r²SCAN molecular dynamics gives the recoil ejection of H from the surface of Si0.5Ge0.5(100)-(2×1), with one H on each dimer atom (kick along the outward normal to the H atom, which has 1 H-Si bond to the surface and lies 0.08 Å below the highest atom, 1.22 nm² cell at 0 K, one trajectory after a recoil of 3.707 eV) a largest force drawing H back toward the surface of 2.88 eV/Å, an upward displacement of the H atom at maximum force of 0.53 angstrom, an ejection angle from the surface normal as the H clears the surface of 26 °, a surface-parallel component of the H kinetic energy at escape of 0.04 eV, a slab KE as H clears the surface of 0.04 eV and a max atomic displacement (slab atoms, at the time of H escape) of 0.08 angstrom.